Computed values

Formula; System; Method; Remark; ΔEB(O 1s, initial state) with respect to the pristine-film O average [eV]; Initial-state oxygen 1s core-electron binding energy minus that of the same atom without the defect [eV]
non-crystalline InGaZnO4 formed by cooling at 3 kelvin per picosecond; "O atom (bonded to 1 In, 1 Ga and 1 Zn; 2.79 Å from the defect) at interstitial H (charge -1; as H on metal; nearest metals In at 1.9 Å, Zn at 1.9 Å, Zn at 2.5 Å, In at 3.2 Å and In at 3.3 Å)"; r2SCAN; "not checked against measurements; a learned potential made the glass; usually not the lowest form at this charge; includes a lasting rearrangement of the glass; without the cell's charged background, about 0.2 eV higher per unit of positive charge; with the core hole its sign may differ"; -0.49; 0.07